Simulation summary

1. GaSb [F-43m], in hydrostatic tension: DFT (r2SCAN) hydrostatic tensile stress at a mean linear strain of 0.8% 1.20 GPa, hydrostatic tensile stress at a mean linear strain of 2% 2.72 GPa, hydrostatic tensile stress at a mean linear strain of 4% 4.72 GPa, hydrostatic tensile stress at a mean linear strain of 6% 6.12 GPa, hydrostatic tensile stress at a mean linear strain of 8% 7.03 GPa, hydrostatic tensile stress at a mean linear strain of 10% 7.61 GPa